Simulation summary

HSE06 predicts that C on O's site next to W on Hf's site in HfZrO4 (Pc) (an ordered alloy, in its lowest form at each charge) (remark: not checked against measurements) has a V_rel (q = 0) of -0.4 Å3, a biaxial strain coefficient of the formation energy, (001) plane, tensile strain positive, charge state q = 0 of 0 meV/% and a strain derivative of the defect formation energy under uniaxial tension along [100], charge state 0 of -8 meV/%.
B3LYP-D4/C-PCM gives the second transition state in the aqueous cleavage of the Si-C bond of SiF3-CH2OH (a cluster model of a low-k film, as made or after a plasma) by acid hydrolysis with H3O⁺ (3 further explicit waters, etchant at 1 mol/L, associative path; at this point: Si-O forms, Si-C breaks and H transfer) a Si-C bond distance (bond to the leaving group) of 2.063 angstrom, an absolute value of the imaginary frequency of 1221 1/cm, a r(Si–O, forming) of 3.042 angstrom and a ∠(forming bond, bond to LG) of 58 degrees.
transition-state theory on r2SCAN+rVV10 gives the reaction NH3(g) → NH2* + H* (dissociative adsorption; NH2 goes to the Sc atom and H to the N atom) at two bonded surface atoms (bare Sc and bare N) on adsorbate-free GaN(10-10) (1.32 nm² cell) (remark: this method missed its lab check on barriers) a log k (base 10, s⁻¹) referenced to the adsorbed state, T = 700 °C of 9.9, a log k (base 10, s⁻¹) referenced to the adsorbed state, T = 900 °C of 10.4 and a log k (base 10, s⁻¹) referenced to the adsorbed state, T = 1100 °C of 10.9.
LAK on r2SCAN geometries gives an In atom (bonded to 5 O; 3.76 Å from the defect) at an O vacancy (charge +2; the missing O was bonded to 2 In and 1 Ga; nearest metals In at 2.2 Å, In at 2.3 Å, Ga at 2.8 Å, Ga at 3.3 Å and Ga at 3.5 Å) in a-InGaO (In:Ga = 1:2) (remark: such values missed their lab check, which had only other elements; a learned potential made the glass; includes a lasting rearrangement of the glass) a ¹¹⁵In quadrupolar coupling constant C_Q of 202 MHz.
HSE06 gives the complex formed by a vacant nitrogen site and manganese at the gallium position in alpha-GaN (charge +3, spin 2, about Cs symmetry, nucleus: N with 1 Mn at 1.88 Å and 3 Ga at 1.93 to 1.99 Å, 1.88 Å from the atom with the most spin, mean of 2 alike) a p-projected spin magnetization within the atom's PAW sphere of -0.018 electrons.
rev-vdW-DF2//r2SCAN+rVV10 predicts that the reaction O-H* + O-Al(OiPr)2* → (O)2Al(OiPr)* + iPrOH (later ligand exchange; following O-H* + Al(OiPr)3 → O-Al(OiPr)2* + iPrOH; the grafted Al is bonded to one O and one OH of the surface) on non-crystalline SiO2 bearing 4.1 surface OH groups per nm² (1.45 nm² cell) (remark: not checked against measurements; one patch of a glass that a learned potential made) has a reaction energy to the separated products of 1.66 eV, a reaction energy to the separated products, at the best site found of 1.38 eV, a reaction energy to the adsorbed products, before desorption of -0.17 eV and a gaseous product desorption energy of 1.83 eV.
HSE06 gives the complex formed by a vacant aluminum site and silicon at the aluminum position in w-AlN (charge +1, spin 3/2, about C1 symmetry, nucleus: N with 3 Al at 1.87 to 1.89 Å, with the most spin) (remark: the ground state is unsure) a p-projected spin magnetization within the atom's PAW sphere of 0.522 electrons.
r2SCAN ΔSCF on r2SCAN+rVV10 geometries predicts that a C atom (bonded to 3 H and N; one of 2 alike) of intact adsorbed SiMe3(NMe2) on bare Si(111), with adatoms and rest atoms (2×2) (coverage 0.65 per nm²) (remark: its lab check passed, but had no case like this; the real surface's full reconstruction is left out) has a C 1s BE (vs. E_vac of the adsorbate-free surface, one-point calibration to experiment) of 291.59 eV.